Calculated properties

According to DFT-PBEsol, a Zrᵢ⁰ center in tetragonal Sc6 Se8 Zr1 [No. 139] (30-atom supercell) has a density of states within about 0.4 eV of the Fermi level of 0.521 states/eV per atom.

At the r²SCAN+SOC level, a V_Rh⁰ center in tetragonal Fe1 Rh2 S4 [No. 141] (28-atom supercell) shows a density of states within about 0.4 eV of the Fermi level of 0.605 states/eV per atom.

According to TM, a Te_Sc⁰ center (next to 1 Se, 2 Si and 3 Te) in triclinic Sc6 Se1 Si2 Te3 [No. 2] (36-atom supercell) has a density of states within about 0.4 eV of the Fermi level of 0.361 states/eV per atom.

At the SG4 level, Mo2Al2B7C [Fmm2] (close pair) shows a density of states within about 0.4 eV of the Fermi level of 0.278 states/eV per atom.

At the r²SCAN+rVV10 level, monoclinic Mo1 Se4 Te4 W3 [No. 6] shows a density of states within about 0.4 eV of the Fermi level of 0.245 states/eV per atom.

According to HISS, a Zn_Ge center in hexagonal Au1 Ge1 La1 [No. 187] (on 1 of 12 sublattice sites) has a density of states within about 0.4 eV of the Fermi level of 0.431 states/eV per atom.

At the DFT-HSE06 level, a V_As⁰ center (next to 4 Ga) in trigonal Al3 As2 Ga5 N6 [No. 156] (48-atom supercell) shows a density of states within about 0.4 eV of the Fermi level of 0.070 states/eV per atom.

According to DFT-r2SCAN, a V_Mg⁰ center (14-fold site) in tetragonal Al1 Mg3 Sc4 [No. 123] (32-atom supercell) has a density of states within about 0.4 eV of the Fermi level of 0.921 states/eV per atom.

According to BEEF-vdW, triclinic Co1 In1 Ti2 [No. 2] has a density of states within about 0.4 eV of the Fermi level of 0.902 states/eV per atom.

According to HISS, Ta2Ir2Au [P4/mbm] has a density of states within about 0.4 eV of the Fermi level of 0.392 states/eV per atom.

At the DFT-PBEsol level, a Zn_Pd center (13-fold site) in orthorhombic Al1 Au2 Pd3 [No. 65] (x_Zn = 8.33%) shows a density of states within about 0.4 eV of the Fermi level of 0.300 states/eV per atom.

According to DFT-HSE06, a V_Al⁰ center (site 1 of 3) in tetragonal Ag3 Al4 Ba2 Sn1 [No. 115] (30-atom supercell) has a density of states within about 0.4 eV of the Fermi level of 0.452 states/eV per atom.

According to HSEsol, hexagonal In1 Sc2 Se1 [No. 194] has a density of states within about 0.4 eV of the Fermi level of 0.449 states/eV per atom.

According to revTPSS, a Ti_Pd⁰ center in hexagonal Ge1 Pd1 Ti1 [No. 187] (36-atom supercell) has a density of states within about 0.4 eV of the Fermi level of 0.691 states/eV per atom.

According to DFT-PBEsol, MoNi9Al2 [P4/mmm] has a density of states within about 0.4 eV of the Fermi level of 0.675 states/eV per atom, a shear modulus (Hill average) of 106.0 GPa, a Young's modulus (Hill average) of 274.0 GPa, an elastic constant C11 of 310.8 GPa, an elastic constant C12 of 174.0 GPa and an elastic constant C13 of 177.8 GPa.

At the rMS-RPBEl level, a S_Se⁰ center in a sheet of Nb1 S3 Se1 W1 (36-atom supercell) shows a density of states within about 0.4 eV of the Fermi level of 0.412 states/eV per atom.